Cu3TaTe4 (P-43m) by the study of doping limits (r²SCAN, against HSE06's band edges) → n-type doping limit below the CBM 0.29 eV, p-type pinning energy relative to the VBM -0.40 eV, larger of the doping-limit offsets E_C − E_lim(n) and E_lim(p) − E_V 0.29 eV
BeGeAsP (I212121) by hybrid DFT (HSE06) → V/N 19 Å3/atom
RbPbBr3 (Cmcm) by r²SCAN+rVV10 → magnetization M 0.0 Bohr magnetons per atom
KNa2Sb (Fm-3m) by DFT (r2SCAN) → V/N 29 Å3/atom
Sr2GaBr (P21/m) by the study of doping limits (r²SCAN+rVV10, against HSE06's band edges) → n-type doping limit below the CBM -0.29 eV, p-type pinning energy relative to the VBM -1.24 eV, larger of the doping-limit offsets E_C − E_lim(n) and E_lim(p) − E_V -0.29 eV
Th5PSe4 (C2/m) by RPBE → DFT-RPBE NH2 adsorption energy -0.98 eV
La2ZnO4 (Pnma) by r²SCANh → theoretical energy gap 4.1 eV
Si by derived from HSE06, and from the study of doping limits (r²SCAN, against HSE06's band edges) → doping-limit window width 3.77 eV
CuIn2AsTe2 (I-4m2) by hybrid DFT (HSE06) → theoretical lowest direct bandgap 0.63 eV
HfAs (Fm-3m) by DFT (r2SCAN) → magnetization M 0.0 Bohr magnetons per atom
In15VSe16S8 (Cm) by r²SCAN+rVV10 → V/N 33 Å3/atom
Zr3SnO7 (P21) by derived from HSE06, and from the study of self-trapping (r²SCAN, with the carrier's self-interaction removed), with any spin-orbit correction → theoretical bandgap with any SOC correction, minus the depth of the hole polaron level 2.01 eV
YMgZn (P-62m) by DFT (r2SCAN) → V/N 23 Å3/atom
Co2As2O5 (Pccn) by r²SCAN+U → compression modulus 93 GPa
NiAgSn2 (P-3m1) by r²SCAN+rVV10 → formation enthalpy -0.1 eV atom⁻¹
orthorhombic MgGeN2 (Pna21) by derived from HSE06, and from the study of self-trapping (r²SCAN+rVV10, with the carrier's self-interaction removed), with any spin-orbit correction → theoretical bandgap with any SOC correction, minus the depth of the hole polaron level 3.62 eV